Calculations on a sheet of HfS2 (two layers, turned 180°, S over Hf) with LDA (remark: doubtful) yield a valence band maximum below the vacuum level of 6.39 eV.
With PBE+D3(BJ), we obtain for a sheet of WS2 (two layers, turned 180°, S over S) a valence band maximum below the vacuum level of 5.50 eV.
With revTPSS, we obtain for a 2D slab of MoSeTe (remark: doubtful) a valence band maximum below the vacuum level of 4.81 eV.
Calculations on a 2D slab of molybdenum disulfide (MoS₂) (double layer, 180° relative rotation, S facing a hollow of the other layer) with PBE yield a valence band maximum below the vacuum level of 5.42 eV.
With LDA, we obtain for a 2D slab of bismuth telluride (Bi₂Te₃) (2L, θ = 0°, Te aligned over a deeper Te atom) a valence band maximum below the vacuum level of 5.19 eV.
Calculations on a 2D slab of indium monotelluride (InTe) (parallel-stacked bilayer, Te on top of Te) with PBE+D3(BJ) yield a valence band maximum below the vacuum level of 5.18 eV.
Calculations on a 2D slab of tin disulfide (SnS₂) (2L, θ = 0°, S aligned over a deeper S atom) with LDA yield a valence band maximum below the vacuum level of 6.89 eV.
With LDA, we obtain for a 2D slab of GeSb₂Se₄ (remark: doubtful) a valence band maximum below the vacuum level of 5.01 eV.